First-principles data

At the r²SCAN level, a silicon–hydrogen defect pair (Si_Al–H_i) in theta-Al2O3 (charge 0, C1 symmetry, atom: the defect's H, with 1 Si and 1 Al as neighbours) shows a Si–H–Al bond angle of 108 deg.